We ran transition-state theory on HSE06-D3(BJ)//r²SCAN+rVV10 on the reaction O-H* + GaCl3 → O-GaCl2* + HCl at a full inhibitor layer of (dimethylamino)trimethylsilane (bound by SiMe3(NMe2) + H* → SiC3H9* + C2H7N; 2.7 per nm²), less one molecule per cell, on a-Al2O3 slab with 7.2 surface OH per nm² (1.11 nm² slab cell, gas phase at 10 Pa) (remark: not checked against measurements; from a constrained structure, not a true saddle; one patch of a glass that a learned potential made; the slab has a lower form; the true top may be higher; with estimated vibrations) and found that its kB T² d ln k/dT for the reaction from the adsorbed state at 250 °C is 1.35 eV, its log10(k/s⁻¹) from the adsorbed state at 250 °C is 0.1 and its log10 of the reactive sticking probability at 250 °C is 0.0.
When gaseous AlH2(vinyl)⁺ (doublet, cation of: dihydrido(vinyl)aluminium) is calculated with ωB97X-D3(BJ), the E_ZPE is 1.428 eV, the lowest harmonic vibrational wavenumber is 128 1/cm and the highest normal-mode frequency (harmonic) is 3186 1/cm.